compound; system; method; mean Bader charge of Ta [e]; mean Bader charge of Zr [e]; mean Bader charge of N [e]; mean Bader charge of O [e]
ZrO₂:Ta,N (antipolar Pbca, Ta = 12.5% of cations, N = 6.25% of anions); stress-free, one quasi-random Zr28Ta4O60N4 cell; r²SCAN+rVV10; 2.94; 2.68; -1.62; -1.34